## tetragonal Ag5Mg4Sn(110) surface in P4/mmm, 7.2 Å film
r2SCAN+D3(BJ)-ATM results
density of states within about 0.2 eV of the Fermi level: 0.383 states/eV per atom

## tetragonal Ag4Au5Pt in P4/mmm
LDA results
density of states within about 0.2 eV of the Fermi level: 0.302 states/eV per atom